First-principles data

| crystal | space group | system | theory | remark | result |
|---|---|---|---|---|---|
| unimolecular decomposition of the isolated C2F3 cation to CF2 + CF⁺ | - | parent molecule: trifluorovinyl radical | ωB97M-V//ωB97X-D3(BJ) | not checked against measurements; a ground state's spin is unsure | fragmentation energy at 0 K 1.90 eV |
| Si-Br bond cleavage in SiH2(SiH3)-Br (cluster model of halogen-etched Si) by aqueous OH⁻ | - | 3 further explicit waters, etchant at 1 mol/L, direct path with no adduct | ωB97M-V/C-PCM//B3LYP-D4 | this method missed its lab check; the change with temperature is unreliable; rough, as its top isn't a saddle | log10(k_Eyring/s⁻¹) per bond at 80 °C with 1 mol/L etchant 6.2 |
| non-crystalline In–Ga–Zn oxide with [In]:[Ga]:[Zn] = 1:3:6 | - | O atom (bonded to 1 In and 2 Ga; to 1 In, 2 Ga and 1 Zn without the defect; 2.38 Å from the defect) at an O vacancy (charge +2; the missing O was bonded to 1 Ga and 3 Zn; nearest metals Zn at 2.1 Å, Zn at 2.4 Å, Ga at 2.5 Å, Ga at 2.9 Å and Zn at 3.2 Å) | HSE06 on r²SCAN geometries | such values missed their lab check; a learned potential made the glass; the structure isn't a minimum in HSE06; includes a lasting rearrangement of the glass | ¹⁷O quadrupole coupling constant (C_Q) 4.94 MHz |
| polar orthorhombic (Pca21) Hf0.5Zr0.5O2 with Se on 3.12% of the anion sites | - | stress-free, one quasi-random Hf16Zr16O62Se2 cell, single domain, axis 1 the long one and 3 along the polarization as counted from fluorite | r²SCAN+rVV10 | - | clamped-ion e33 0.55 C/m2; e33 (internal-strain contribution) -2.22 C/m2; C33 (clamped-ion) 403 GPa |
| pristine (-111) facet of m-HfO2 | - | one impact of a neutral 25 eV Ar atom, incident along the normal, on a line that passes 0.80 Å from O 1.2 Å below the top and 1.59 Å from Hf 1.2 Å below the top, slab at 0 K | r²SCAN molecular dynamics | one trajectory, not a mean | residual kinetic energy of the retained atoms when the run ends at 272 fs 7.86 eV; final potential energy gain after 272 fs 9.03 eV; energy lost to the surrounding solid (modeled as damping) by the end of the simulation at 272 fs 4.89 eV |
| adsorbed Ir atom on fcc-Ir(111) | - | ideal cut | DFT (PBEsol) | the same calculation in r2SCAN missed its lab check | migration barrier 0.40 eV; activation energy of diffusion, formation plus migration 2.45 eV |
| Langmuir–Hinshelwood step MoO2Cl2* + B* → MoO2Cl* + BCl* on the (110) surface of Mo precovered with 23.2 B per nm² | - | 1.12 nm² cell | rev-vdW-DF2 | the barrier may be far too high, as the path may not begin at the reactant's lowest pose | length of the breaking Mo-Cl bond in the transition state 2.42 Å; Cl-B bond length in the transition state (forming bond) 2.01 Å; ν_imag of the transition state (magnitude, slab frozen) 37 1/cm; net charge on the adsorbate at the saddle point (Bader partitioning) 0.40 e; zero-point vibrational energy correction to the forward reaction barrier -0.06 eV |
| SrPt2As2 | P4/nmm | r2SCAN structure | HSE06 + Boltzmann transport with a constant mean free path | the same calculation in r2SCAN missed its lab check; so anisotropic that a polycrystal's value can lie far from the mean | Hall carrier density at 295 K from the absolute value of the average Hall coefficient 3.01 ×10²² cm⁻³; Hall mobility at 295 K divided by the mean free path in nm 1.31 cm2/V·s |
| a-Ga-Zn-O (cation ratio Ga:Zn = 1:1) | - | Zn atom (with a share of the trapped electrons; neighbours O at 1.99, 2.02 and 2.29 Å; nearest metal Ga at 2.51 Å; 1.57 Å from the defect) at an O vacancy (charge 0; the missing O was bonded to 2 Ga and 1 Zn; nearest metals Zn at 1.6 Å, Ga at 1.6 Å, Ga at 2.7 Å, Zn at 3.7 Å and Ga at 3.7 Å) | LAK ΔSCF on r²SCAN geometries | not checked against measurements; a learned potential made the glass | ΔBE(Zn 2p) relative to the Zn mean in the defect-free film -0.02 eV |
| reaction SiI2N(C(CH3)(NCH3))(CH3)* → SiIN(C(CH3)(NCH3))(CH3)* + I* on Sc/Si-terminated ScSi(010) (axes c < a < b) | - | - | r²SCAN+rVV10//rev-vdW-DF2 | not checked against measurements; the program warned about an electronic state | surface reaction energy ΔE, each adsorbate in its own cell -2.07 eV |
| dissociation of SiBr2I2* into SiBrI2* and Br* on Si-terminated hexagonal MoSi2(10-11) | - | - | RPBE//rev-vdW-DF2 | the surface itself rearranges | apparent activation barrier, referenced to the gas-phase reactant 1.08 eV |
| cubic diamond (carbon) | - | nitrogen-vacancy (NV) center, charge -1, spin 1, about C3v symmetry, nucleus: C with 4 C at 1.50 to 1.56 Å, 1.5 Å from the atom with the most spin, mean of 6 alike | HSE06 hybrid DFT | - | carbon-13 contact hyperfine coupling -7.05 MHz; anisotropic ¹³C HFC A_aniso (A∥ = A_iso + 2A_aniso) 1.03 MHz; Voronoi spin population of the atom 0.003 electrons; s-orbital spin population in the atom's PAW sphere -0.002 electrons; site-projected net spin of p character (PAW sphere) -0.008 electrons |
| gas-phase EI fragmentation pathway TiCl(NH2)2 + e⁻ → [TiCl(NH2)]⁺ + NH2 + 2e⁻ | - | - | ωB97M-V//ωB97X-D3(BJ) | not checked against measurements | 0 K thermochemical limit for the reaction 11.15 eV |
| the reaction CpH* → (Cp)* + H* on Al-terminated Al3Ti(110) | - | - | rev-vdW-DF2 | this method missed its lab check | reaction barrier measured from the adsorbed reactant 0.69 eV; apparent activation barrier, referenced to the gas-phase reactant -0.14 eV |
| alpha-quartz SiO2 | P3221 | P on Si's site, charge 0, spin 1/2, about C2 symmetry, nucleus: Si with 4 O at 1.61 to 1.62 Å, 3.02 Å from the atom with the most spin, mean of 2 alike | HSE06 hybrid DFT | this charge is never the stable one; the isotropic part lacks core polarization | ²⁹Si isotropic hyperfine coupling constant 3.10 MHz; axial spin-dipolar term b of the ²⁹Si A-tensor (A∥ = a_iso + 2b) -1.09 MHz |
| clean Si(001)-2x1 | - | reaction PH3(g) → PH2* + H* (dissociative adsorption) at facing atoms of two dimer rows (bare Si and bare Si), 2.36 nm² cell | rev-vdW-DF2//r²SCAN+rVV10 | r2SCAN+rVV10 missed its lab check on barriers; a state with two lone dangling bonds may have a lower, spin-polarized form | activation energy with respect to the adsorbed reactant 0.33 eV; apparent activation energy (TS relative to the separated reactants) -0.81 eV; activation energy of the reverse reaction 0.94 eV |
| electron-impact ion-pair formation from gas-phase SeI2 giving SeI⁺ and I⁻ | - | - | B2GP-PLYP-D3(BJ)//ωB97X-D3(BJ) | not checked against measurements | 0 K thermochemical limit for the reaction 7.30 eV |
| amorphous Al2O3 with 7.2 OH per 100 Å² of surface | - | MoCl5 adsorbed on a full inhibitor layer of bis(dimethylamino)dimethylsilane (bound by SiMe2(NMe2)2 + H* → SiC4H12N* + C2H7N; 1.8 per nm²), 1.11 nm² cell, gas at 10 Pa | transition-state theory on HSE06-D3(BJ)//r²SCAN+rVV10 | not checked against measurements; it binds more strongly between the inhibitors; one patch of a glass that a learned potential made; the slab has a lower form; with estimated vibrations | log10 of the equilibrium site occupancy (fraction of sites) by the intact molecule at 400 °C, neglecting reactions -8.6 |
| FeB-type hafnium monosilicide | - | (101) top surface, current along [010], single crystal with fully diffuse surfaces | r²SCAN + a Boltzmann size-effect model | not checked against measurements; its bulk resistivity comes from a calculation that missed its lab check | resistivity of a 5 nm wide square wire at 295 K 71.0 μΩ-cm; resistivity of a 10 nm wide square wire at 295 K 44.5 μΩ-cm; resistivity of a 20 nm wide square wire at 295 K 30.6 μΩ-cm |
| Si3N4/GaN system (polar GaN orientations) | - | N atom (bonded to 3 Si at 1.66 to 1.78 Å; 2.6 Å from the defect's centre; 4.5 Å into the amorphous Si3N4 from the interface at the Ga face (0001) of GaN) at an N vacancy (charge +1; 5.5 Å into the amorphous Si3N4 from the interface at the Ga face (0001) of GaN) in a stack | HSE06 ΔSCF | atoms' shifts narrowly missed their lab check; one small model of the interface | ΔEB(N 1s) relative to the same atom in the defect-free system 0.04 eV |
| amorphous InGaZnO4 with a low mass density of 5.24 g cm⁻³ | - | H atom (neighbours Zn at 1.72 Å (which has 3 O), In at 1.99 Å (5 O); nearest O at 2.83 and 2.83 Å) at an O vacancy holding one H (charge -1; as H on metal; the missing O was bonded to 2 In and 2 Zn; nearest metals Zn at 2.1 Å, In at 2.2 Å, In at 2.3 Å, Zn at 2.3 Å and Ga at 3.4 Å) | HSE06 on r²SCAN geometries | such values missed their lab check, which had only other elements; a learned potential made the glass; it may ionize in a larger cell; metals trap two of the electrons, and in HSE06 such forms are almost never as stable as charge +1 | ²H NMR quadrupolar coupling parameter C_Q 0.057 MHz; quadrupole asymmetry parameter η 0.15 |
| Si DB with three O nearest neighbours near the Si(001)/SiO2 interface (model #2) | - | 2.6 Å into the amorphous SiO2 from interface 1, total charge 0, reaction: Si• + HF → Si-F + H | LC-ωPBE | one path at one site in one model; the released atom ends up bonded, not free; may include a change elsewhere in the stack; the reactants have a lower arrangement; not checked against measurements | barrier for the forward reaction 0.64 eV |
| (100)-oriented Si0.5Ge0.5 with every surface dimer passivated as Si–OH and Ge–H, on alternate sides of the dimer row | - | etch step (*Ge)(*GeH)(*Si)Si(OH) + H2O(g) + H2O(g) → (*GeH)(*Si)Si(OH)2 + *GeH + H2O(g) (H2O breaking the Si-Ge back bond, with a second H2O as the proton's relay), at the Si that starts bonded to O at 1.66, Si at 2.36, Ge at 2.39 and Ge at 2.47 Å, whose 2.39 Å bond breaks, 1.22 nm² cell | r²SCAN+rVV10 | one random arrangement of the alloy | zero-point energy correction to the barrier relative to the adsorbed reactant -0.12 eV; ΔZPE (separated reactants → TS) 0.08 eV; zero-point vibrational energy (ZPVE) correction to the coadsorption energy of the two unreacted molecules 0.20 eV; ΔE_ZPE (separated reactants → separated products) 0.03 eV |
| clean Pt(111) | - | reaction HfCl4 → HfCl3* + Cl* at a full inhibitor layer of acetic acid (bound by AcOH → C2H3O2* + ½ H2; 7.2 per nm²), 1.67 nm² cell | r²SCAN+rVV10 | not checked against measurements; includes a rearrangement of the surface; the inhibitors move aside, over an unknown barrier | reaction energy from the separated reactants to the adsorbed products -1.65 eV |